DFT results

At the r²SCAN+rVV10 level, the reaction Si-H + CH3OH → Si-OCH3 + H2 of one molecule with one Si-H bond in non-crystalline SiCN hydrogenated to 39 at.% H (cell formula Si36N22C28H54) (at one 1.49 Å bond picked as typical, with the attacked Si bonded to 2 H and 2 C, and the leaving H to 1 Si, at the transition state) (remark: the glass is a bond-switching model) shows a Bader charge on the attacked Si atom of 2.80 e, an atoms-in-molecules (AIM) net charge of the leaving hydrogen of -0.44 e, a QTAIM charge of the molecule's O atom of -1.25 e and a Bader effective charge of the H atom that undergoes transfer of 0.34 e.